| Formula | Space group | Functional | Result | lab value |
|---|---|---|---|---|
| orthorhombic Cs₂Zn₃S₄ | Ibam, No. 72 | r2SCAN+rVV10 | crystallographic density Dx 4.34 g/cc; energy above the lowest-energy combination of other phases -40 meV per atom; cohesion energy 3.29 eV atom⁻¹ | density = 4.22 g/cm³ (Cs2Mn3S4 type, directly measured density) |
| orthorhombic MnOF | Pmn2₁, No. 31 | r2SCAN+rVV10 | crystallographic density Dx 4.63 g/cc; cohesion energy 4.81 eV atom⁻¹ | - |
| monoclinic AgCuO₂ | C2/m, No. 12 | DFT-r2SCAN | crystallographic density Dx 7.03 g/cc; energy above the lowest-energy combination of other phases 28 meV per atom; cohesion energy 3.59 eV atom⁻¹; DOS at EF 0.15 per eV per atom | - |
| La2YZr2Si4 | P21/c | DFT-r2SCAN | crystallographic density Dx 5.38 g/cc; cohesion energy 5.49 eV atom⁻¹; DOS at EF 0.68 per eV per atom | - |
| rhombohedral Cs₄MgSb₂ | R3̄m, No. 166 | DFT-PBE | crystallographic density Dx 3.28 g/cc; energy above the lowest-energy combination of other phases 33 meV per atom; cohesion energy 1.83 eV atom⁻¹ | - |
| hexagonal Tl₄Mo₃Se₃ | P6₃/m, No. 176 | DFT-r2SCAN | crystallographic density Dx 8.45 g/cc; energy above the lowest-energy combination of other phases 89 meV per atom; cohesion energy 3.60 eV atom⁻¹ | - |
| monoclinic Cu₂MgTiO₄ | C2/m, No. 12 | DFT-r2SCAN | crystallographic density Dx 4.83 g/cc; cohesion energy 5.39 eV atom⁻¹ | - |
| monoclinic GdCuS₂ | P2₁/c, No. 14 | r2SCAN+D3 | crystallographic density Dx 6.38 g/cc; energy above the lowest-energy combination of other phases -30 meV per atom | - |